Simulation summary

transition-state theory on ωB97M-V//r2SCAN+rVV10 predicts that (dimethylamino)trimethylsilane adsorbed on amorphous SiO₂ with a surface F density of 4.1 nm⁻² (1.45 nm² cell, gas at 10 Pa) (remark: not checked against measurements; one patch of a glass that a learned potential made; the slab has a lower form) has a log₁₀ of the equilibrium fractional surface coverage of the undissociated molecule at 250 °C, reactions excluded of -7.8.